Simulation summary

Calculations on the reaction P-O + H2S → P-SH + H-O of one molecule with one P-O bond in phosphosilicate glass with one P to eight Si (modelled as Si32P4O74) (at one 1.55 Å bond picked as typical, with the attacked P bonded to 4 O, and the leaving O to 1 P and 1 Si at an angle of 152° to the bond, in the product) with r2SCAN+rVV10 (remark: the glass is a bond-switching model) yield a d(P–O) between the attacked and leaving atoms of 2.80 Å, a P(attacked)–S(molecule) distance of 2.04 Å, a distance between the S of the molecule and the transferred H of 4.45 Å and a leaving O–transferred H separation of 0.97 Å.